PBEsol gives a neutral Al-on-Ir antisite in B2 AlIr (Pm-3m) (32-atom cell, Ir-rich) a formation enthalpy of 3.96 eV.
PBEsol predicts that a neutral vacant Se site (Va_Se) (site 3 of 4) in Zn₆SSe₄Te (#156) (36-atom supercell, referenced to the pure elements) has a formation enthalpy of 3.60 eV.
MACE-MPA-0 (machine-learned potential) gives a neutral vacant B site (Va_B) in w-BN (supercell of 36 atoms, under nitrogen-rich conditions) a formation enthalpy of 2.49 eV.
PET-OMAD-S+D3(BJ) (machine-learned potential) gives a neutral W-on-Mo antisite (W_Mo) in MoW₂Si₆ (#21) (36-atom supercell, referenced to the pure elements) a formation enthalpy of 0.58 eV.